Calculated properties

| Formula | Space group | System | Functional | Remark | Result |
|---|---|---|---|---|---|
| adsorbate-free GaN(10-10) | - | reaction H2 → H* + H* (dissociative adsorption), cell cross-section 0.99 nm² parallel to the surface | r2SCAN+rVV10 | not checked against measurements | pre-reaction adsorption energy, negative when bound -0.18 eV; reaction energy relative to the separated reactants -1.45 eV; E_rxn at the most stable site found (product vs. separated reactants) -1.93 eV |
| gas-phase dissociative ionization e⁻ + BMe2(NC4H8) → BMe2⁺ + NC4H8 + 2 e⁻ | - | ligand: pyrrolidino | CCSD(T)//ωB97X-D3(BJ) | not checked against measurements | Eth (thermochemical, 0 K) 11.44 eV |
| diamond cubic Si | Fd-3m | Sn on Si's site next to interstitial C, net spin 0 μB at charge 0 and 1 μB at charge -1 | DD-r2SCAN | - | configuration-coordinate difference ΔQ between the q = 0 and q = -1 equilibrium geometries 1.33 amu^½ Å; max. atomic displacement, 0/-1 0.10 Å |
| (110) surface of tungsten with a 2×1 superstructure of oxygen in threefold hollows at half-monolayer coverage | - | surface W atom (bonded to H, O and 10 W; 1.2 Å below the adsorbate-free surface's top heavy atom) beside reacted EtSH (split into C2H5S (on W) and H (on W)), θ = 0.88 nm⁻² | r2SCAN+rVV10 | other products may be lower | bond distance R(W–H) 1.95 Å; bond distance R(W–O) 2.07 Å; shortest W-W bond distance 2.63 Å; maximum W–W bond length 3.22 Å |
| cobalt disilicide | Fm-3m, cubic | Fe_i defect | PBEsol on r2SCAN geometries | not checked against measurements | Fe defect formation energy (reference: elemental bulk Fe) -0.98 eV |
| a 5-layer stack of MoS2 in AbA BcB CaC AbA CaC stacking | - | sites lettered from the bottom, anions in capitals | rev-vdW-DF2 | not checked against measurements; this method probably binds layers somewhat too strongly | binding energy per pair of adjacent layers 22.66 meV Å⁻² |
| non-crystalline In-Zn oxide of metal composition In:Zn = 1:3 | - | O atom (neighbours Zn at 1.93 Å (which has 4 O), Zn at 1.98 Å (4 O), Zn at 2.03 Å (4 O), In at 2.25 Å (5 O)), sample 7, generated by quenching, no defect introduced, smeared by 1 eV, energy axis anchored to the peak position measured for ZnO | r2SCAN with a full core hole | not checked against measurements; a learned potential made the glass | absolute height of the 1st of 4 peaks in the oxygen K-edge absorption spectrum 1.06 Mb; O K-edge XANES peak height (absolute cross section, 2nd of 4 peaks) 0.90 Mb; oxygen K-edge X-ray absorption cross section at peak 3 of 4 0.41 Mb; peak absorption cross section σ_peak at the oxygen K edge (4th peak out of 4) 0.35 Mb |
| α-aluminum oxide | - | C_O-Si_Al complex, spin-1/2 center with charge +2 and roughly C1 symmetry | r2SCAN on HSE06 geometries | - | sum of Al atomic spin populations 0.09 electrons; sum of C atomic spin populations 0.69 electrons; sum of O atomic spin populations 0.23 electrons; sum of Si atomic spin populations 0.00 electrons |
| the gas-phase dissociative ionization e⁻ + ScCl2(NHtBu) → ScCl2 + NHtBu⁺ (rearranged) + 2 e⁻ | - | - | CCSD(T)//ωB97X-D3(BJ) | not checked against measurements | Eth (thermochemical, 0 K) 9.65 eV |
| vacancy on an inner site of S in free-standing monolayer TiS3 | - | - | rev-vdW-DF2 | - | q at EF = E_VBM + Eg/2 0.00 e |
| clean 2×2-reconstructed AlN(0001) with aluminum adatoms | - | neutral Y atom on Al's site, calculated in a cell of 1.00 square nanometers | HSE06-D3(BJ)//r2SCAN+rVV10 | r2SCAN+rVV10 missed its lab check; includes a rearrangement of the surface | segregation energy from the fifth atomic layer to an adatom's place (negative if favourable) -0.28 eV; segregation energy from the fifth atomic layer to the top atomic layer (a site that bears an adatom) (negative if favourable) -1.22 eV; segregation energy from the fifth atomic layer to the top atomic layer (a threefold site) (negative if favourable) -3.00 eV; segregation energy from the fifth atomic layer to the third atomic layer, negative if favourable 0.07 eV |
| rutile titania | - | Pt_Ti defect, total spin moment of 0 μB in the 0 charge state and 1 μB in the -1 charge state | r2SCAN + one-dimensional multiphonon theory with HSE06 coupling | depends on the cell's size; from an extrapolated curve; such values missed their lab check badly, and real capture can be far faster | direct nonradiative multiphonon electron capture cross section at T = 300 K, initial charge state 0 4.5e-16 cm² |
| amorphous InGaZnO_x (In/Ga/Zn molar ratio 10/1/1) | - | O atom (bonded to 2 In and 1 Zn; 2.78 Å from the defect) at an O vacancy (charge 0; the missing O was bonded to 2 Ga and 1 Zn; nearest metals Ga at 1.5 Å, Ga at 1.7 Å, Zn at 2.1 Å, Ga at 3.2 Å and In at 3.5 Å) | HSE06 on r2SCAN geometries | such values missed their lab check; a learned potential made the glass; it may ionize in a larger cell | ¹⁷O quadrupole coupling constant (C_Q) 3.42 MHz |
| Cl-covered GaAs(110) at a coverage of 3.0 Cl atoms/nm², starting from the clean surface | - | simulation cell with a 1.35 nm² cross-section parallel to the surface | RPBE//r2SCAN+rVV10 | a rebuilt layer, which a real surface needn't reach; r2SCAN+rVV10 missed its lab check on level shifts | change in the vacuum level from the unmodified surface, with potentials aligned deep in the slab 0.86 eV |
| (100) face of germanium in the 2×1 reconstruction, with each dimer passivated by one OH and one H and OH confined to one side of the row | - | etch step (*Ge)2(*GeH)Ge(OH) + HF(g) + H2O(g) → (*Ge)(*GeH)GeF(OH) + *GeH + H2O(g) (HF breaking the Ge-Ge back bond, with H2O as the proton's relay), Ge with initial-state bonds to O at 1.80 Å and to Ge at 2.44, 2.45 and 2.52 Å, 2.44 Å bond cleaving, in a 1.28 nm² cell | rev-vdW-DF2//r2SCAN+rVV10 | r2SCAN+rVV10 missed its lab check on barriers; a higher saddle may lie on the way | activation energy from the adsorbed state 2.00 eV; barrier height relative to the separated reactants 0.46 eV; energy barrier for the back reaction from the adsorbed product complex 1.06 eV |
| α-quartz SiO2(0001) with 9.7 geminal silanols per nm² plus 2.8 HCl per nm² | - | one impact of a neutral 25 eV Ar atom, incident along the normal, on a line that passes 1.88 Å from Cl 2.1 Å above the top and 0.48 Å from H 0.6 Å above the top, slab at 0 K | r2SCAN molecular dynamics | one trajectory, not a mean | largest depth attained by Ar along the inward normal from the uppermost host atom (negative above it) -0.06 Å; minimum over time of the distance from the projectile to the nearest Cl atom 2.13 Å; minimum over time of the distance from the projectile to the nearest H atom 1.82 Å; minimum over time of the distance from the projectile to the nearest O atom 1.74 Å; minimum over time of the distance from the projectile to the nearest Si atom 2.88 Å |
| an O vacancy holding one H in amorphous In-W oxide (In:W = 5:1) | - | - | HSE06 (relaxed in HSE06) | a learned potential made the glass; not checked against measurements; in r2SCAN it would probably ionise first at some sites | standard deviation across sites of the minimum activation energy for a single hop of H from a metal to a hydroxyl, in the +1 charge state 0.28 eV; standard deviation over sites of the lowest single-hop migration barrier for H moving between metal atoms, charge state +1 0.71 eV |
| bare rutile SnO2(110) | - | ordered monolayer of the carboxylic acid C7H5F9O2 (R-COOH → RCOO* + H*, R = 1H,1H,2H,2H-perfluorohexyl, H* on a surface anion), 1.86 molecules per nm², 2 per cell | rev-vdW-DF2 | this kind of calculation missed its lab check; sensitive to the slab's thickness; such tilts were far too large | tail tilt ⟨θ⟩ from the surface normal 78 deg |
| amorphous Ga-Zn oxide (Ga:Zn = 5:1) | - | O atom (bonded to 3 Ga and 1 Zn; 3.47 Å from the defect) at interstitial H (charge -1; as H on metal; nearest metals Zn at 1.7 Å, Ga at 1.7 Å, Zn at 2.5 Å, Ga at 2.9 Å and Ga at 3.1 Å) | LAK on r2SCAN geometries | such values missed their lab check; a learned potential made the glass; usually not the lowest form at this charge | ¹⁷O quadrupole coupling constant (C_Q) 3.31 MHz |
| reaction Zr(CH3O)(MeCp)(CH3)* → Zr(CH3O)(CH3)* + (MeCp)* on Al-terminated D023-ZrAl3(110) | - | - | harmonic transition-state theory on RPBE//rev-vdW-DF2 | the barrier may be too low, as DFT didn't follow the whole path; a much lower path may exist | log10(k1/s⁻¹), forward step, T = 200 °C -0.8; log10(k1/s⁻¹), forward step, T = 300 °C 1.7; log10(k1/s⁻¹), forward step, T = 400 °C 3.4; log10 of the reverse rate constant in s⁻¹ at 300 °C, per site at unit coverages 3.2 |
| β-Si3N4(0001) with 6.0 OH and 6.0 NH per nm², after Br-for-OH exchange at 6.0 per nm² | - | simulation cell with a 1.50 nm² cross-section parallel to the surface | r2SCAN+rVV10 | from a provisional projection; the starting surface has a lower form | initial-state average ICOHP of the back bonds to N left unbroken, for surface Si that gains 1 added Br neighbours -8.18 eV; mean ICOHP per intact Si–N back bond in the modified surface, surface Si carrying 1 added Br -8.15 eV |
| cubic scandia | - | Ce_Sc defect, substitutional site 8a, coordination number 6 with O ligands, mean bond length at the site 2.12 Å | DFT-r2SCAN | - | nearest-neighbour Ce–O distance, charge state 0 2.31 Å; off-center displacement of Ce (charge state 0) 0.00 Å |
| silicon carbide | P63mc, hexagonal | B interstitial at the Si-core 90° basal Shockley partial dislocation, 4H polytype, Burgers vector 1/3⟨1-100⟩, line along ⟨11-20⟩, glide plane (0001), core structure: glide set, with the double-period reconstruction, one defect per 12.3 Å of line | DFT-r2SCAN | this method missed its lab check in Si; the clean core has a lower form, which was corrected for; the core shifts or is rebuilt, so it depends on the defects' spacing | defect–dislocation binding energy for q = +1, positive for attraction 3.27 eV; defect–dislocation binding energy for q = 0, positive for attraction 4.45 eV; defect–dislocation binding energy for q = -1, positive for attraction 4.04 eV |
| amorphous InGaZnO_x (In/Ga/Zn molar ratio 1/4/1) | - | O atom (neighbours Ga at 1.92 Å (which has 4 O), In at 2.15 Å (5 O), Ga at 2.18 Å (5 O), In at 2.19 Å (5 O); 2.5 Å from the defect) at an O vacancy (charge +2; the missing O was bonded to 1 In and 2 Ga; nearest metals In at 2.2 Å, Ga at 2.7 Å, Ga at 2.8 Å, In at 3.3 Å and Ga at 3.5 Å) | r2SCAN with half a core hole | such values missed their lab check; a learned potential made the glass | O K-edge absorption onset shift relative to the same atom without the defect -0.70 eV; defect-induced shift of the same atom's O K-edge absorption centroid -0.19 eV |